DFT results

CsGdCdTe3 [Cmcm]; PBE+U; net magnetic moment μ: 0.00 μB/atom
Hf4WN5 [I4/mmm]; PBEsol (remark: doubtful: it includes the strain energy of another functional's geometry); E_f: -1.56 eV atom⁻¹
ordered Na0.75Li0.25Br [P-43m]; PW91 (remark: without LO-TO splitting); highest Γ-point phonon frequency: 272 cm⁻¹
IrPdGe [P4/nmm]; r2SCAN; average DOS within approximately ±0.2 eV of the Fermi level: 0.625 states/eV per atom
MgVCrO4 [Imma]; PBEsol; volume: 10.3 Å3/atom
Hf2ZrTiO8 [P2], +1.6% uniaxial strain along [001]; PBE (remark: doubtful); hole effective mass (harmonic mean over directions): 3.160 m0
ordered InSe0.5S0.5, sheet, under an in-plane biaxial strain of +1.5%; HSE06@PBE; calculated E_gap: 2.00 eV
ordered Mg0.5Zn0.5O [Pmc21], -1.6% strain applied along the [100] axis; PBEsol; strain energy per atom: 1.234 meV atom⁻¹; uniaxial stress (tension positive): -2.017 GPa
KAuS5 [Ibam]; LDA (remark: doubtful: it relaxed to a cell whose proportions differ from the given one's by over 8%); E_f: -0.49 eV atom⁻¹
CdZnS2 [P-4m2], at 4.5 GPa; PBEsol; electron effective mass m*: 0.15 m0
CSi7 [R3], +0.8% biaxial strain in the (0001) plane; Tersoff (force field); volume: 15.7 Å3/atom
Sc4Co7Ge6 [Im-3m], +0.8% strain applied along the [111] axis; rev-vdW-DF2; calculated E_gap: 0.00 eV